| formula | space group | system | theory | remark | result |
|---|---|---|---|---|---|
| HfO2 | Pca2_1 | nearest-neighbor Zr(Hf)–Si(Hf) pair, defect charge -2, C1 point symmetry | HSE06 at r²SCAN's lattice | - | defect bond length d_Si-O (shortest) 1.749 Å |
| Sc3RhC4 | Immm | r2SCAN structure, axes a < b < c | GGA-PBEsol | the lattice has imaginary phonons at 295 K in one or more functionals | ballistic conductance per unit area across the (111) plane 0.515 ×10¹⁵ S/m² |
| single substitutional Cl impurity in the surface plane of Mo(100) | - | Cl moves off-site on relaxation | RPBE on rescaled rev-vdW-DF2 geometries | the same calculation in rev-vdW-DF2 missed its lab check on pure metals; run without spin, though it may be magnetic; metastable, as the impurity lies lower away from the site | reaction energy for substituting Cl for Mo, consuming HCl(g) and yielding ½ H2(g) and Mo(s) -0.60 eV; segregation energy relative to the equivalent site 4.6 Å below the surface (negative if this site is favored) -5.29 eV |
| amorphous InGaO_x (In/Ga = 1/5) | - | O atom (bonded to 3 Ga; 2.31 Å from the defect) at interstitial H (charge -1; as a hydroxyl; nearest metals Ga at 2.4 Å, Ga at 2.7 Å, In at 2.7 Å, Ga at 2.9 Å and Ga at 3.6 Å) | LAK on r²SCAN geometries | such values missed their lab check; a learned potential made the glass; metals trap two of the electrons, and in HSE06 such forms are almost never as stable as charge +1; includes a lasting rearrangement of the glass | NQCC C_Q for ¹⁷O -4.36 MHz |
| a-InGaZnO4 obtained at a quenching rate of 3 K ps⁻¹ | - | O atom (bonded to 2 In and 2 Zn; 3.72 Å from the defect) at interstitial H (charge -1; as H on metal; nearest metals Ga at 1.7 Å, Zn at 1.8 Å, Ga at 2.5 Å, In at 2.9 Å and In at 3.2 Å) | r²SCAN | such values missed their lab check; a learned potential made the glass; usually not the lowest form at this charge | NQCC C_Q for ¹⁷O -2.87 MHz; asymmetry parameter η of the electric field gradient tensor 0.27 |
| N2 on hydroxylated α-Al2O3(0001) with 15.3 bridging OH per nm² | - | molecular adsorption, coverage 0.73 nm⁻² | r²SCAN+rVV10 | not checked against measurements | adsorption energy, negative when adsorption is favourable -0.15 eV |
| Pca2₁ ZrO2 with 3.12% Nb on cation sites and 1.56% N on anion sites | - | zero stress, one Zr31NbO63N special quasirandom structure (SQS) | r²SCAN | not checked against measurements | B_VRH 202 GPa; shear modulus G (VRH) 106 GPa |
| dissociative attachment process e + LaCl2Br → Cl + LaClBr⁻ in the gas phase | - | - | B2GP-PLYP-D3(BJ)//ωB97X-D3(BJ) | not checked against measurements | 0 K thermochemical limit for the reaction 3.92 eV |